DFT results

subsurface P interstitial at the Si-terminated (112) surface of tetragonal WSi2, P: 1.2 at./nm², strongest-binding site 2.15–4.3 Å deep | rev-vdW-DF2 (remark: metastable, as a structure with a displaced host atom lies over 1 eV lower) | P height above the topmost atoms of the clean surface -4.03 Å | distance from the phosphorus atom to its nearest silicon neighbor 2.10 Å | distance from the phosphorus atom to its nearest tungsten neighbor 2.19 Å | AIM atomic charge q_P -1.32 e